Calculated properties

Compound	Symmetry	Case	Functional	Average outward movement of the atoms coordinating the defect site [angstrom]	Largest displacement of a host atom [angstrom]
TiMo₅PtAl	Pmm2, No. 25	neutral Mo_Pt defect, 32 atoms per supercell	r2SCAN	-0.003	0.049